Simulation summary

Task: estimate the r²SCAN result for copper tin sulfide (Cu8Sn2S9) (P1, No. 1).
Answer: E_hull (compound itself excluded from the hull) 28 meV atom⁻¹

Q: What does r²SCAN give for Th2Os2Pb intermetallic (Cmmm, No. 65)?
A: The E_hull (compound itself excluded from the hull) is 56 meV atom⁻¹ and the DOS(EF) is 0.87 per eV per atom.

Task: estimate the r²SCAN result for lanthanum silver oxide (LaAgO2) (R-3m, No. 166).
Answer: E_hull (compound itself excluded from the hull) 23 meV atom⁻¹

Q: What does r2SCAN+rVV10 give for BaPtAl (P4/nmm)?
A: The E_hull (compound itself excluded from the hull) is -6 meV atom⁻¹.

Q: What does r²SCAN give for Pa2NiIn4Bi2 intermetallic (I4/mmm, No. 139)?
A: The E_hull (compound itself excluded from the hull) is 52 meV atom⁻¹.

Q: What does r²SCAN give for GdOSe (I4/mmm, No. 139)?
A: The E_hull (compound itself excluded from the hull) is 44 meV atom⁻¹.

Task: estimate the r²SCAN result for calcium thorium scandium silicide (CaThSc2Si2) (P4/nmm, No. 129).
Answer: E_hull (compound itself excluded from the hull) 43 meV atom⁻¹ and DOS(EF) 0.53 per eV per atom

Q: What does r2SCAN+rVV10 give for Cu2SiSe3 (Cc, No. 9)?
A: The E_hull (compound itself excluded from the hull) is 30 meV atom⁻¹ and the atomisation energy per atom is 3.86 eV per atom.

Task: estimate the r²SCAN result for La2TbAl6 (P6/mmm).
Answer: E_hull (compound itself excluded from the hull) 55 meV atom⁻¹ and DOS(EF) 0.47 per eV per atom

Task: estimate the r²SCAN result for magnesium gallium boride (Mg4Ga3B6) (R-3m, No. 166).
Answer: E_hull (compound itself excluded from the hull) 45 meV atom⁻¹ and DOS(EF) 0.27 per eV per atom

Q: What does r²SCAN give for Ba3AlSnF5 (R-3m)?
A: The E_hull (compound itself excluded from the hull) is 38 meV atom⁻¹.

Task: estimate the r2SCAN+rVV10 result for KBaSrPt intermetallic (P3m1, No. 156).
Answer: E_hull (compound itself excluded from the hull) 38 meV atom⁻¹ and DOS(EF) 0.49 per eV per atom

Q: What does r²SCAN give for NaSiBO4 (I-4, No. 82)?
A: The E_hull (compound itself excluded from the hull) is 7 meV atom⁻¹.

Q: What does r²SCAN give for Tb2NiIr intermetallic (Pmc21, No. 26)?
A: The E_hull (compound itself excluded from the hull) is 33 meV atom⁻¹ and the DOS(EF) is 0.61 per eV per atom.

Q: What does r2SCAN+rVV10 give for potassium copper telluride (KCu4Te3) (P4/mmm, No. 123)?
A: The E_hull (compound itself excluded from the hull) is 36 meV atom⁻¹ and the DOS(EF) is 0.28 per eV per atom.

Task: estimate the r²SCAN result for LaCu5 (Cmcm).
Answer: E_hull (compound itself excluded from the hull) 37 meV atom⁻¹ and DOS(EF) 0.48 per eV per atom

Q: What does r²SCAN give for magnesium nickel silicide (Mg2NiSi) (P63/mmc, No. 194)?
A: The E_hull (compound itself excluded from the hull) is 62 meV atom⁻¹ and the DOS(EF) is 0.36 per eV per atom.

Q: What does r2SCAN+rVV10 give for cesium tantalum tin antimonide (Cs2Ta3SnSb4) (R-3m, No. 166)?
A: The E_hull (compound itself excluded from the hull) is -27 meV atom⁻¹ and the DOS(EF) is 0.20 per eV per atom.

Task: estimate the GGA-PBE result for Cs2Ba8Pt3Au7 (Amm2).
Answer: E_hull (compound itself excluded from the hull) 26 meV atom⁻¹

Q: What does r2SCAN+rVV10 give for BiMgAsTe4 (C2/m)?
A: The E_hull (compound itself excluded from the hull) is 43 meV atom⁻¹.

Task: estimate the r²SCAN result for InTiAsO6 (P312).
Answer: E_hull (compound itself excluded from the hull) 34 meV atom⁻¹

Q: What does r²SCAN give for BaMgAg2 intermetallic (Cmcm, No. 63)?
A: The E_hull (compound itself excluded from the hull) is 7 meV atom⁻¹ and the DOS(EF) is 0.42 per eV per atom.

Q: What does GGA-PBE give for YOs2 intermetallic (Fd-3m, No. 227)?
A: The E_hull (compound itself excluded from the hull) is 41 meV atom⁻¹.

Task: estimate the r2SCAN+rVV10 result for barium magnesium zinc iodide (BaMgZnI6) (Pc, No. 7).
Answer: E_hull (compound itself excluded from the hull) 69 meV atom⁻¹

Task: estimate the r²SCAN result for barium copper arsenide (Ba2CuAs) (R-3m, No. 166).
Answer: E_hull (compound itself excluded from the hull) 222 meV atom⁻¹

Q: What does rev-vdW-DF2 give for potassium copper rhodium chloride (K2CuRhCl6) (C2/m, No. 12)?
A: The E_hull (compound itself excluded from the hull) is 27 meV atom⁻¹.

Task: estimate the r²SCAN result for Ag3Cd2 intermetallic (P-3m1, No. 164).
Answer: E_hull (compound itself excluded from the hull) 50 meV atom⁻¹ and DOS(EF) 0.31 per eV per atom

Q: What does r2SCAN+rVV10 give for Ce4H(NH2)3N4 (Cm)?
A: The E_hull (compound itself excluded from the hull) is 31 meV atom⁻¹.

Task: estimate the r2SCAN+rVV10 result for half-Heusler RhZrSb.
Answer: E_hull (compound itself excluded from the hull) -296 meV atom⁻¹

Q: What does r²SCAN give for Cd2SbO6P (Cmc21, No. 36)?
A: The E_hull (compound itself excluded from the hull) is -2 meV atom⁻¹.

Q: What does r²SCAN give for PaSm2PO4 (R-3m, No. 166)?
A: The E_hull (compound itself excluded from the hull) is 30 meV atom⁻¹.

Q: What does r²SCAN give for ThNdP3Se (P21/m, No. 11)?
A: The E_hull (compound itself excluded from the hull) is 7 meV atom⁻¹.